Calculated properties

crystal & symmetry & system & functional & remark & result & observed \\
\hline
Cu$_{2}$AgSn & Fm$\bar{3}$m, No. 225 & - & DFT-r2SCAN & doubtful & ΔE$_{f}$ 0.09 eV per atom & - \\
KSb$_{2}$NbO$_{6}$ & P4mm, No. 99 & - & r2SCAN+rVV10 & doubtful & directional harmonic mean hole mass ⟨1/m$_{h}$*⟩⁻¹ 6.022 m_e & - \\
alpha-Si3N4 & P31c & -1% biaxial strain in the (10-10) plane & DFT-PBEsol & - & lattice parameter c 5.577 angstrom; D$_{calc}$ 3.205 g/cm^3; average nearest-neighbor distance ⟨d$_{NN}$⟩ 1.724 angstrom; minimum first-shell distance around Si 1.715 angstrom; longest Si–neighbour distance in the first coordination sphere 1.746 angstrom; out-of-plane strain ε$_{⊥}$ for the (10$\bar{1}$0) orientation 0.675 % & unstrained Si3N4 (α, P31c): a = 7.748, c = 5.617 Å (polycrystal, X-ray diffraction), density = 3.2 g/cm³ (ceramic, hot pressed) \\
Al$_{4}$P$_{3}$As & I$\bar{4}$2m, No. 121 & - & DFT (LDA) & - & elastic stiffness constant C$_{13}$ 63.43 GPa; elastic stiffness constant C$_{33}$ 127.9 GPa; elastic stiffness constant C$_{44}$ 61.74 GPa; polycrystalline Poisson's ratio ν (Hill average) 0.264; hardness (Vickers, empirical estimate) 7.193 GPa; isotropic aggregate V$_{P}$ 7.302 km/s & - \\
In2GaSb3 & Imm2 & - & DFT-PBEsol & - & lowest optical-branch frequency at the BZ center (negative for an imaginary mode) 39.28 cm^-1 & - \\
CuZn$_{3}$O$_{4}$ & Cm, No. 8 & - & MACE-MPA-0 (machine-learned potential) & - & B$_{0}$ 123 GPa & - \\
Ga$_{3}$PAsSb & P3m1, No. 156 & under biaxial strain of +0.75% in the (0001) plane & DFT-PBEsol & - & volume per atom 24.0 Å3/atom & - \\
HfTiSi2O8 & Pmmm & - & DFT-PBE & - & calculated band-gap energy 1.58 eV & - \\
NaSn$_{2}$ & Fd$\bar{3}$m, No. 227 & - & SevenNet-0 (machine-learned potential) & - & lowest optical-branch frequency at the BZ center (negative for an imaginary mode) -53.82 cm^-1 & - \\
NaCuH$_{2}$S$_{2}$ & Pccm, No. 49 & under biaxial strain of -0.5% in the (010) plane & DFT-r2SCAN & doubtful & directional harmonic mean hole mass ⟨1/m$_{h}$*⟩⁻¹ 1.569 m_e & - \\
ZrVC2 & C2/m & -1.6% uniaxial strain along [100] & DFT-PBE & - & volume per atom 11.0 Å3/atom & - \\
InGaS$_{2}$ & - & two-dimensional crystal, +1% in-plane biaxial strain & RPBE & doubtful & electron affinity 4.73 eV & - \\
calcite-type zinc carbonate & - & uniaxial strain ε = -3.6% along [0001] & GW (G₀W₀@PBE) & - & calculated band-gap energy 6.30 eV & - \\
AuAl & Fd-3m & on the lattice of LiAl & DFT-PBEsol & without LO-TO splitting & highest phonon wavenumber at q = 0 (without LO–TO splitting) 247 cm^-1 & - \\
InGa$_{2}$YN$_{4}$ & P3m1, No. 156 & - & DFT-r2SCAN & doubtful & average ε$_{∞}$ 6.442 & - \\
PdNi & P4/nmm, No. 129 & - & DFT-PBE & - & volume per atom 13.2 Å3/atom & - \\